{"formula": "CoGaRhO₄", "sg": "P4₁22, No. 91", "xc": "HSE06 hybrid DFT", "theoretical direct band gap [eV]": 2.73}